DFT results

adsorbed RhCl2 on Rh(211) with preadsorbed Cl at 3.7 atoms/nm², 1.07 nm² surface supercell; r2SCAN+rVV10//rev-vdW-DF2 (remark: the same calculation in rev-vdW-DF2 missed its lab check on clean surfaces; the slab's lower magnetic state isn't used); formation energy referenced to solid Rh and gas-phase HCl and H2 -2.23 eV; adsorption energy difference from the bare surface (positive if weaker) 0.57 eV
beta-silicon nitride (P63/m), N_i center, spin state with total moment 1 μB for defect charge 0 and 0 μB for defect charge -1, metastable form of the defect at charge -1; DFT-HSE06; ΔQ in the one-dimensional configuration coordinate diagram (0/-1) 1.10 amu^½ Å; maximum atomic displacement between charge states 0 and -1 0.14 Å
a 6-atom Rh cluster on bare TiC(100), lowest form found, unreacted with the surface; DFT-PBEsol (remark: the same calculation in r2SCAN+rVV10 missed its lab check; a larger cell may hold a lower, longer shape); island binding energy per atom with respect to well-separated adatoms (> 0 if bound) 0.78 eV; E_form per atom (vs. bulk metal) 0.83 eV; binding energy per atom relative to free atoms (positive = bound) 5.85 eV
amorphous In-Ga-Zn oxide (In:Ga:Zn = 5:1:6), O atom (bonded to 1 In and 3 Zn; 3.60 Å from the defect) at interstitial H (charge +1; as a hydroxyl; nearest metals Zn at 2.5 Å, Zn at 2.6 Å, In at 2.6 Å, In at 2.6 Å and In at 2.8 Å); DFT-r2SCAN (remark: not checked against measurements; a learned potential made the glass; without the cell's charged background, about 0.2 eV higher per unit of positive charge; with the core hole its sign may differ); ΔEB(O 1s, initial state) with respect to the pristine-film O average 0.38 eV; initial-state ΔBE(O 1s) vs. the same atom without the defect 0.13 eV
anatase TiO2 with 2 Al for Ti and 1 Mo for Ti in 8 formula units, lowest arrangement found, stress-free, space group Cm, the ideal anatase cell's axes a ≤ b; DFT-PBEsol (remark: not checked against measurements); a 3.739 Å; length of lattice vector b 3.750 Å; unit-cell edge length c 9.487 Å; V/f.u. 33.25 Å^3; max. cell-angle deviation from 90° 0.2 deg
L12 LaSn3 (Pm-3m); r2SCAN + Boltzmann transport with electron-phonon scattering (remark: this method missed its lab check on Hall coefficients for a constant mean free path; may not be converged); low-field Hall coefficient R0 at T = 295 K -0.249 ×10⁻¹⁰ m³/C; 295 K carrier Hall mobility (phonon scattering only) 0.93 cm²/(V s)
reaction Ru(acac)2(CO)2* → Ru(CH3C(O)CHC(CH2)O)(acac)(CO)2* + H* on Ru(0001) precovered with 12.6 Si per nm², 1.59 nm² cell, acac: acetylacetonate; r2SCAN+rVV10//rev-vdW-DF2 (remark: the same calculation in rev-vdW-DF2 missed its lab check on clean surfaces' barriers; the layer has a lower arrangement that the search missed; the barrier may be far too high, as the path may not begin at the reactant's lowest pose; the surface itself rearranges; the layer rearranges into a lower form than its reference; the search may have missed a lower arrangement of the layer; only an estimate, as no saddle converged; it binds differently on the clean surface); transition-state energy relative to that on the clean surface, both referenced to the gas phase 3.12 eV
non-crystalline In–Ga–Zn oxide with [In]:[Ga]:[Zn] = 1:1:4, O atom (of a hydroxyl; neighbours Zn at 1.94 Å (which has 4 O), In at 2.06 Å (3 O); H at 1.015 Å; 1.01 Å from the defect) at interstitial H (charge -1; as a hydroxyl; nearest metals Zn at 2.2 Å, Zn at 2.3 Å, In at 2.5 Å, Zn at 2.7 Å and Zn at 2.9 Å); HSE06 on r2SCAN geometries (remark: such values missed their lab check; a learned potential made the glass; metals trap two of the electrons, and in HSE06 such forms are almost never as stable as charge +1; includes a lasting rearrangement of the glass); ¹⁷O C_Q 5.11 MHz; electric-field-gradient (EFG) asymmetry η 0.25
gaseous ZnEt2(NMe3), name: diethyl(trimethylamine)zinc; ωB97M-V//ωB97X-D3(BJ); C 2p contribution to the orbital from which the electron is removed in vertical ionisation 78 %; H 1s contribution to the orbital from which the electron is removed in vertical ionisation 10 %; C 2s contribution to the orbital from which the electron is removed in vertical ionisation 6 %; vacated-MO fraction outside the free atoms' occupied AO shells (vertical ionization) 4 %; root-mean-square radius of the orbital emptied on vertical ionisation 2.2 Å
hafnium silicate (I41/amd), P_O center; DD-RSH-CAM; closest phosphorus–oxygen distance, charge state +5 1.53 Å; displacement of P from the lattice site in charge state +5 1.41 Å; closest phosphorus–oxygen distance, charge state +1 1.73 Å; displacement of P from the lattice site in charge state +1 0.71 Å; closest phosphorus–silicon distance, charge state 0 2.05 Å; displacement of P from the lattice site in charge state 0 0.13 Å
elementary step SiF3I* → SiF2I* + F* at the Co/Si-terminated (100) surface of CoSi; harmonic transition-state theory on r2SCAN+rVV10//rev-vdW-DF2 (remark: the same calculation in rev-vdW-DF2 missed its lab check on barriers; the path may rise further; only an estimate, as no saddle converged; the slab's lower magnetic state isn't used); decadic logarithm of the forward rate coefficient in s⁻¹ at 200 °C 5.0; decadic logarithm of the forward rate coefficient in s⁻¹ at 300 °C 6.2; decadic logarithm of the forward rate coefficient in s⁻¹ at 400 °C 7.1; common logarithm of the rate constant of the back reaction in s⁻¹ per site, at 300 °C and unit coverages -2.2; log10 γ at 300 °C, γ = reaction probability per gas-surface collision -3.0
TiO2 in its rutile form, (111)-oriented film, pseudomorphic on MoO2, C2/c symmetry, axes of the ideal rutile cell with a ≤ b; r2SCAN+rVV10 (remark: not checked against measurements; from finite fields, so perhaps 2-3% low); ion-clamped dielectric constant in the a direction 5.64; ε^∞_bb 5.64; clamped-ion dielectric constant in the c direction 7.19
amorphous In-Zn-O with In:Zn = 5:1, O atom (bonded to 4 In; 2.63 Å from the defect) at interstitial H (charge -1; as a hydroxyl; nearest metals In at 2.4 Å, In at 2.6 Å, In at 2.6 Å, In at 2.9 Å and In at 3.0 Å); DFT-r2SCAN (remark: not checked against measurements; a learned potential made the glass; it may ionize in a larger cell; metals trap two of the electrons, and in HSE06 such forms are almost never as stable as charge +1; includes a lasting rearrangement of the glass; without the cell's charged background, about 0.2 eV higher per unit of positive charge; with the core hole its sign may differ); ΔEB(O 1s, initial state) with respect to the pristine-film O average -0.02 eV; initial-state ΔBE(O 1s) vs. the same atom without the defect -0.42 eV
gas-phase dissociative ionization e⁻ + MoCl3(NEt2) → MoCl2(NEt2) + Cl⁺ + 2 e⁻; B2GP-PLYP-D3(BJ)//ωB97X-D3(BJ) (remark: not checked against measurements); thermochemical threshold at 0 K 16.42 eV
WBr2 on tetragonal WSi2(112) with Si termination; rev-vdW-DF2; Bader charge on the adsorbate (net) -0.53 e; adsorption-induced work function change at a coverage of one adsorbate per 1.24 nm² 0.39 eV; highest adsorbate normal-mode frequency (harmonic approximation) 230 cm-1
aqueous conversion of [Cu(C6H5N3)(H2O)2]⁺ (distorted T-shaped, singlet, ligand bound by 1 ring N, protonated at ring N) to [Cu(C6H5N3)(H2O)]⁺ (linear, singlet, ligand bound by 1 ring N, protonated at ring N), balanced by liquid water; ligand, in any protonation state: benzotriazole; ωB97M-V/SMD//B3LYP-D4 with no outer waters (remark: not checked against measurements); change in standard Gibbs free energy at 25 °C 2.3 kJ/mol
reaction Al(C2H5)2(Cp)* → Al(C2H5)2* + (Cp)* on Al-terminated RuAl(100); optB88-vdW//rev-vdW-DF2 (remark: this method puts whole depositions too far uphill); reaction energy with each species adsorbed separately 0.19 eV
parallel-stacked bilayer MoS2 in AbA BcB registry, stacking listed bottom to top, anions in uppercase; rev-vdW-DF2 (remark: not checked against measurements); valence band maximum with respect to the top-surface vacuum level -5.738 eV; CB edge position vs. top vacuum level -4.472 eV
non-crystalline Ta2O5 with 4.7 surface OH groups per square nanometer, reaction O-H* + Ru(EtCp)2 → O-Ru(EtCp)* + EtCpH (Ru(EtCp)2 = bis(ethylcyclopentadienyl)ruthenium) at a full inhibitor layer of trimethoxy(propyl)silane (bound by Si(nPr)(OMe)3 + H* → SiC5H13O2* + CH4O; 1.6 per nm²), 1.27 nm² surface unit cell; HSE06-D3(BJ)//r2SCAN+rVV10 (remark: not checked against measurements; one patch of a glass that a learned potential made; the slab has a lower form); reaction energy to the adsorbed products, relative to the separated reactants 0.91 eV
NH2- and H-passivated Si(100)-(2×1) with one of each on every dimer and the NH2 groups lined up on a single side of the row, aniline adsorbed, supercell area 1.18 nm², p_gas = 10 Pa; transition-state theory on ωB97M-V//r2SCAN+rVV10 (remark: not checked against measurements); common logarithm of the fraction of sites occupied by the intact molecule at equilibrium at 250 °C, disregarding reactions -7.0
a-SiO2/a-InGaZnO4 stack, Si atom (bonded to 3 O at 1.59 to 1.62 Å and 1 Cl at 2.14 Å; bonded to the added Cl; 0.3 Å into the amorphous SiO2 from the interface) at an O vacancy with added Cl (charge +1; 0.6 Å into the amorphous InGaZnO4 from the interface) in a stack; HSE06 ΔSCF (remark: atoms' shifts narrowly missed their lab check; one small model of the interface; includes a wider rearrangement of the stack; the frozen core made Si's shifts 12% too large in test molecules); Si 2p chemical shift relative to the same atom in the absence of the defect 0.71 eV
first transition state in the aqueous cleavage of the Hf-N bond of Hf(OH)3-NHHf(OH)3 (a cluster model of the oxidised surface of a nitride of Hf) by HF, 3 further explicit waters, etchant at 1 mol/L, a path on which the metal first binds the new group; at this point: Hf-F forms; ωB97M-V/SMD//B3LYP-D4; Wiberg index of the scissile Hf–N bond to the leaving group 0.56; IAO-derived charge of the hafnium center 1.80 e; q_IAO(leaving N) -0.99 e; Wiberg index for the partially formed Hf-F bond 0.09
C (P63/mmc), cleavage on the (0001) plane, graphitic structure, cut between atomic planes 3.33 Å apart; r2SCAN+rVV10; normal traction Tn at rigid opening δ = 1.05 Å 1.78 GPa; normal traction Tn at rigid opening δ = 1.4 Å 1.34 GPa; normal traction Tn at rigid opening δ = 1.9 Å 0.72 GPa; normal traction Tn at rigid opening δ = 2.6 Å 0.45 GPa; normal traction Tn at rigid opening δ = 3.6 Å 0.21 GPa
amorphous In-Ga-O with In:Ga = 1:2, Ga atom (bonded to 5 O at 1.83 to 2.12 Å), pristine, quenched model 1; r2SCAN with semicore states (remark: such values missed their lab check; a learned potential made the glass); gallium-71 quadrupolar coupling C_Q -13.3 MHz
gas-phase Mo(CO)(NH3)⁺ production via e⁻ + Mo(CO)2(NH3) → Mo(CO)(NH3)⁺ + CO + 2e⁻; B2GP-PLYP-D3(BJ)//ωB97X-D3(BJ) (remark: not checked against measurements; a ground state's spin is unsure); thermochemical threshold at 0 K 7.73 eV
Y-substituted polar orthorhombic ZrO2 with Y on 6.25% of cation sites and 1.56% of the O sites vacant to compensate it, coherent with the (111) plane of the polar phase at -3% biaxial strain, in its own most stable orientation, one SQS supercell (Zr30Y2O63); HSE06 on r2SCAN+rVV10 geometries (remark: not checked against measurements); energy of the highest filled state with respect to the polar Pca2_1 film's, with the anions as the alignment reference 0.00 eV; conduction-band-minimum shift from the polar Pca21 film's value, anion-aligned 0.00 eV
HfO2/SiO2/Si0.75Ge0.25(001) (channel strained to Si), Si atom (bonded to 1 H at 1.47 Å, 2 Ge at 2.36 Å and 1 Si at 2.40 Å; 0.6 Å into the Si0.75Ge0.25 from the Si0.75Ge0.25/SiO2 interface at the channel's lower face) in a stack; HSE06 ΔSCF (remark: atoms' shifts narrowly missed their lab check; one small model of the interface; the alloy is an ordered stand-in; the frozen core made Si's shifts 12% too large in test molecules); Si 2p CLS vs. mean BE inside Si0.75Ge0.25 0.00 eV
(100)-(2×1) Si0.5Ge0.5 with one H on each dimer atom, etch step (*Si)2GeF2 + HF(g) + H2O(g) → (*Si)GeF3 + *SiH + H2O(g) (HF breaking the Ge-Si back bond, with H2O as the proton's relay; once the site has reacted with 1 HF), 1.22 nm² cell, Ge site starting with 1.74 and 1.76 Å bonds to F and 2.39 and 2.39 Å bonds to Si; r2SCAN+rVV10 (remark: this method missed its lab check on barriers; a lower path may exist; one random arrangement of the alloy); Ea from the adsorbed state 1.83 eV; ΔETS (relative to the separated reactants) 0.79 eV; reverse activation barrier relative to the adsorbed products 1.26 eV
two-atom system of uncharged Sr and Zr in free space, lowest-energy electronic state found; scalar-relativistic r2SCAN; energy difference ΔE between the second-lowest and lowest electronic configurations found at a separation of 1 Å 0.55 eV; energy difference ΔE between the second-lowest and lowest electronic configurations found at a separation of 1.1 Å 0.27 eV; energy difference ΔE between the second-lowest and lowest electronic configurations found at a separation of 1.3 Å 0.72 eV; energy difference ΔE between the second-lowest and lowest electronic configurations found at a separation of 1.4 Å 0.87 eV; energy difference ΔE between the second-lowest and lowest electronic configurations found at a separation of 1.5 Å 0.84 eV; energy difference ΔE between the second-lowest and lowest electronic configurations found at a separation of 1.6 Å 0.70 eV
amorphous Ga-Zn-O with Ga:Zn = 1:1, Zn atom (with a share of the trapped electrons; neighbours O at 1.99, 2.00 and 2.06 Å; nearest metal Ga at 2.43 Å; 1.84 Å from the defect) at an O vacancy (charge 0; the missing O was bonded to 2 Ga and 1 Zn; nearest metals Ga at 1.4 Å, Zn at 1.8 Å, Ga at 2.1 Å, Ga at 3.3 Å and Zn at 3.3 Å); DFT-r2SCAN (remark: a learned potential made the glass); defect-induced increase in the s-electron population of the atom's sphere 0.08
the gas-phase dissociation MoCpF⁻ → MoF⁻ + Cp; ωB97M-V//ωB97X-D3(BJ) (remark: not checked against measurements; a ground state's spin is unsure); dissociation energy D_0 3.67 eV
Cl1 H1 Lu1 (R-3m), r2SCAN-optimized geometry; HSE06 + Boltzmann transport with a constant mean free path (remark: the same calculation in r2SCAN missed its lab check; without dispersion, so weakly bound layers or chains may lie too far apart; so anisotropic that a polycrystal's value can lie far from the mean); apparent carrier conc. n_Hall at 295 K (from magnitude of avg. RH) 0.0814 ×10²² cm⁻³; 295 K Hall mobility per nm of MFP 8.32 cm²/(V s)